1. CaSnO3 in Cmcm: r2SCAN energy above hull 33 meV/atom, cohesive energy 5.24 eV/atom, density 5.64 g/cm³, formation energy with spin-orbit coupling -2.463 eV/atom [experiment: CaSnO3 (perovskite type, Pnma): density 5.572 g/cm³ (X-ray cell volume)]